r2SCAN gives Ca3Ni2Sn3 (C2/m) an average Ca Bader charge of 1.35 e, an average Ni Bader charge of -0.73 e and an average Sn Bader charge of -0.87 e.